First-principles data

According to DFT-r2SCAN, NiMoO3 in R-3 (+2% biaxial strain in the (0001) plane, other dimensions held) has a net magnetic moment of 0.20 μB/atom.
According to r2SCAN+rVV10, TiVSeTe3 in No. 156 has a net magnetic moment of 0.17 μB/atom.
According to WC, tulameenite (FePt2Cu) has a net magnetic moment of 0.90 μB/atom.
At the mBEEF level, MnGaSn in I4mm (+0.5% biaxial strain in the (001) plane) shows a net magnetic moment of 0.00 μB/atom.
At the DFT-r2SCAN level, VH4O2BrCl in No. 8 (remark: not the ground state) shows a net magnetic moment of 0.33 μB/atom.
According to DFT-r2SCAN, TiAlC2 in P3m1 (on the lattice of WAlC2) (remark: doubtful: two programs disagree under PBEsol) has a net magnetic moment of 0.25 μB/atom.
At the optB88-vdW+SOC level, full-Heusler ScCo2Sn (at 15 GPa) shows a net magnetic moment of 0.25 μB/atom. Experimentally, ScCo2Sn (Fm-3m) at ambient pressure has a saturation moment per atom of 0.255 μB (at 4.2 or 5 K).
According to r2SCAN+rVV10, Co3Cu in No. 139 has a net magnetic moment of 1.43 μB/atom.